Simulation summary

Hf3TiO2N4 (Ibca) / HSE06 / computed band gap 2.68 eV
LiCu$_{2}$Al$_{4}$ (R$\bar{3}$m) / r²SCAN / computed band gap 0.00 eV